At the HISS level, cubic Ru<sub>2</sub>FeAl in Fm-3m, No. 225 (remark: not the ground state) shows a DOS near E<sub>F</sub> (about ±0.2 eV) of 0.500 states/eV per atom, a spin polarization near E<sub>F</sub> of 1.17 % and a maximum local spin moment of 3.480 μB.
According to BEEF-vdW, Mn5Ni in Amm2 (+2% uniaxial strain along [010]) has a DOS near E<sub>F</sub> (about ±0.2 eV) of 1.357 states/eV per atom.
At the r2SCAN level, tetragonal CaPt<sub>2</sub>Au<sub>4</sub> in I4/mmm, No. 139 (-2.4% uniaxial strain along [110]) shows a DOS near E<sub>F</sub> (about ±0.2 eV) of 0.365 states/eV per atom, a strain energy per atom of 5.496 meV per atom and a uniaxial stress (+ tensile, − compressive) of -4.199 GPa.
According to r2SCAN, Hf3PO in Cmcm (on the lattice of Hf3PN) has a DOS near E<sub>F</sub> (about ±0.2 eV) of 0.487 states/eV per atom, a Voigt–Reuss–Hill shear modulus of 95.59 GPa, an E<sub>VRH</sub> of 244.0 GPa, a Poisson's ratio from the Hill-averaged bulk and shear moduli of 0.276, a speed of sound (longitudinal, polycrystalline) of 4.953 km/s and a transverse elastic wave velocity in the polycrystal of 2.754 km/s.